compound & space group & case & functional & remark & result & expt. \\
\hline
gamma-GaSe & R3m & -1% biaxial strain in the (0001) plane & r2SCAN+D3(BJ) & doubtful & conduction-band effective mass 0.33 m0 & unstrained GaSe (phase not stated): electron mass 0.5 m_e (in the basal plane) \\
AlBP$_{2}$ & P$\bar{6}$m2 & - & PBE+D3(BJ) & - & bulk modulus B$_{0}$ 55 GPa & - \\